Calculated properties

## zinc blende SnC
PBEsol results
calculated smallest valence-to-conduction band gap at the same k-point: 0.796 eV

## GaAl₄P₅ (No. 44), (100) surface plane, t_film = 5.8 Å
revPBE+D3(BJ) results
calculated smallest valence-to-conduction band gap at the same k-point: 0.632 eV

## rhombohedral MoS₂, sheet, number of layers: 3
PBE+D3(BJ) results
calculated energy band gap: 1.0 eV

## Sr₂OS (No. 166), (11-20) surface plane, t_film = 7.8 Å
PBE0@PBE results
calculated energy band gap: 4.0 eV

## Zr₄C₃N (No. 221)
rev-vdW-DF2 results
alloy formation enthalpy from the Fm-3m parent compounds ZrN and ZrC: -37.96 meV atom⁻¹

## Pb₄SSe₂Te (No. 12), (100) surface plane, t_film = 21.3 Å
PBEsol results
E_surf: 0.5 J m⁻²

## InAlPSb (R3m), (11-20) surface, 10.8 Å film
PBE results
electron affinity (EA): 4.2 eV

## AlN (Fm-3m), Si substituting for Al, 1 in 27
r2SCAN results
ΔE_sub: 5.1 eV

## zinc blende AlAs (No. 216), (110) surface plane, t_film = 10.1 Å
PBEsol results
remark: doubtful: it includes the strain energy of another functional's geometry
E_surf: 0.8 J m⁻²

## SnSiO₄ (No. 113), (100) surface plane, t_film = 9.1 Å
PBE results
IP: 7.4 eV

## HPbOBr (Pnma), (100) surface, 10.9 Å film
PBEsol results
E_surf: 0.3 J m⁻²

## Ru₃Os (No. 44)
PW91 results
remark: doubtful: it includes the strain energy of another functional's geometry
enthalpy of mixing ΔH_mix with respect to pure P63/mmc osmium and P63/mmc ruthenium: -5.639 meV atom⁻¹

## CdZn₅ (No. 187), neutral Cd vacancy, supercell of 24 atoms, under cadmium-rich conditions
PBE results
energy of formation: -0.2 eV

## LiInSe₂ (No. 33), (010) surface plane, t_film = 8.6 Å
r²SCAN+rVV10 results
electron affinity (EA): 4.1 eV

## HfZr₅N₆ (No. 12), (010) surface plane, t_film = 4.8 Å
r2SCAN results
remark: doubtful: it includes the strain energy of another functional's geometry
E_surf: 2.9 J m⁻²

## Li₂CaGeO₄ (No. 121), (100) surface plane, t_film = 12.8 Å
HSE06@PBE results
electron affinity (EA): 3.1 eV

## Li₂AgIn (No. 216), neutral Ag vacancy, 32-atom cell, chemical potentials of the pure elements
BLYP results
remark: doubtful: it includes the strain energy of another functional's geometry
energy of formation: 0.9 eV

## CdMnZnTe₃ (No. 44)
PBEsol results
mean atomic volume: 31 Å³/atom

## L12 Ni₃Fe (No. 221), (111) surface plane, t_film = 10.2 Å
PBE results
work function: 5.0 eV

## Ge₂Sc₂Se₅ (No. 164), sheet, number of layers: 2
LDA results
electron affinity (EA): 5.2 eV

## Sn3CuO4 (P4mm), In substituting for Cu, 1 in 4
r2SCAN results
remark: doubtful: it includes the strain energy of another functional's geometry
ΔE_sub: -1.5 eV

## Na₂Be₃S₄ (No. 187), neutral Na vacancy (12-fold site), cell size N_atoms = 27
PBEsol results
average displacement of first-nearest-neighbor atoms away from the defect site: -0.018 Å
maximum atomic displacement in the host lattice: 0.087 Å

## MoSiC₂ (No. 156), Al-for-Si substitution (site 2 of 2), 1-in-8 replacement
SCAN results
remark: doubtful: it includes the strain energy of another functional's geometry
ΔE_sub: 0.5 eV

## Sn₃Ge₃N₈ (No. 6)
PBEsol results
effective mass of electrons: 0.16 m₀